We ran mTASK on BeNa2I3Br in Cm and found that its calculated bandgap energy is 7.29 eV.